Simulation summary

Calculations on an O atom (bonded to 2 In and 2 Ga; to 1 In, 2 Ga and 1 Zn without the defect; 3.91 Å from the defect) at interstitial H (charge +1; as a hydroxyl; nearest metals In at 2.3 Å, Zn at 2.4 Å, Zn at 2.4 Å, Ga at 2.7 Å and In at 2.8 Å) in amorphous InGaZnO4 (cooled at 3 K/ps) with r²SCAN (remark: such values missed their lab check; a learned potential made the glass; includes a lasting rearrangement of the glass) yield a C_Q(¹⁷O) of -4.63 MHz and a η<sub>Q</sub> of 0.87.